Computed values

[HISS] cubic GaAs, nitrogen in an interstitial position, overall spin moment 1 μB when the defect charge is 0, 0 μB when it is -1 (remark: from an extrapolated curve; such barriers missed their lab check, and real ones can be far lower): height of the crossing point above the initial-state minimum in the configuration coordinate diagram, electron capture at q = 0 = 0.07 eV
[HISS] alpha-quartz SiO2, complex of fluorine substituting for oxygen and hydrogen in an interstitial position, net magnetization 0 μB (q = +2), 1 μB (q = +1), metastable geometry for q = +1 (remark: one charge is never the lowest (negative U); the pair isn't bound at some charges; the carrier changes its orbital on the way; one vibration describes it poorly; such barriers missed their lab check, and real ones can be far lower): classical hole-capture energy barrier from the crossing of the configuration-coordinate curves, initial charge +1 = 2.31 eV